Computed values

DFT-r2SCAN run on Sc6PdIn2 (P-62m) finished: bulk resistivity times mean free path along the axis where the product is largest = 62.7 ×10⁻¹⁶ Ω m², transport spin polarisation = 7 %
r²SCAN+rVV10 shifted to the HSE06 gap run on C10H11Cl4CuN3 (P-1) finished: RI at 589 nm (vibration direction 7° from a) = 1.63, RI (λ = 589 nm, ⊥ ab plane) = 1.90, RI at 589 nm (vibration direction 25° from b) = 2.05
DFT-r2SCAN run on CsBa2Mn2H11 (I4/mmm) finished: occupation n_5p per Cs atom = 6.0, mean energy of the filled cesium 5p states measured from the Fermi level = -9.77 eV, occupation n_5p per Ba atom = 6.0, mean energy of the filled barium 5p states measured from the Fermi level = -13.83 eV, occupation n_3d per Mn atom = 5.3, mean energy of the filled manganese 3d states measured from the Fermi level = -4.37 eV
r²SCAN+rVV10 run on C17H13ClCuN4O4 (P-1) finished: VBM offset between the two spin channels = 0.16 eV, opposite-spin conduction band edge above the CBM = 0.08 eV
r²SCAN+rVV10 run on K2LiTl3Cl6 (C2/m) finished: m*_DOS (electrons) = 0.85 m₀, conduction-band effective DOS at room temperature = 2e+19 per cm³, spacing of the two lowest CBs = 0.47 eV, effective mass of a hole (m*_h) = 1.6 m₀, valence-band density-of-states effective mass = 2.4 m₀, effective density of states in the valence band at room temperature = 9.1e+19 per cm³
DFT-r2SCAN run on Zr10MnSb5 (I422) finished: Zr 4d contribution to N(E_F) in states per eV per Zr atom = 0.86, Mn 3d contribution to N(E_F) in states per eV per Mn atom = 0.72, Sb 5s contribution to N(E_F) in states per eV per Sb atom = 0.013, Sb 5p contribution to N(E_F) in states per eV per Sb atom = 0.11
r²SCAN+rVV10 run on C15H18O2 (P-1) finished: minimum H–O interatomic distance = 1.01 Å, minimum C–H interatomic distance = 1.08 Å, minimum C–O interatomic distance = 1.24 Å, shortest C–C bond length = 1.35 Å
r²SCAN+rVV10 run on RbCeHgTe3 (Cmcm) finished: magnetic moment per atom = 0.0 μB/atom
r²SCAN+U+rVV10 shifted to the HSE06 gap run on MnNbOF5·4H2O (P2_1) finished: long-wavelength refractive index = 1.56, high-frequency dielectric constant = 2.42, n(589 nm) = 1.57, zero-frequency electronic birefringence Δn(0) = 0.124, optical anisotropy Δn (589 nm) = 0.139, Abbe number = 43
DFT-r2SCAN run on Sr5Rh2Ag (I4/mcm) finished: absorption cross section per unit volume of a small sphere in water from 400 to 700 nm = 25 μm²/μm³, absorption cross section per unit volume of a small sphere in water from 700 to 1350 nm = 7.4 μm²/μm³
r²SCAN+SOC run on BiAlO3 (Pnma) finished: spin splitting ΔE_VB = 0.00 meV, valence-band linear Rashba/Dresselhaus spin-splitting coefficient = 0.00 eV Å, conduction-band spin splitting = 0.00 meV, k-linear conduction-band spin-splitting coefficient = 0.00 eV Å
r²SCAN+U run on K5CrO4F2 (Amm2) finished: m*_DOS (electrons) = 4.1 m₀, conduction-band effective DOS at room temperature = 2.1e+20 per cm³, E(next same-spin CB) − E(lowest CB) = 1.46 eV, energy of the opposite-spin conduction band minimum above the CBM = 0.83 eV, effective mass of a hole (m*_h) = 21 m₀, valence-band density-of-states effective mass = 12 m₀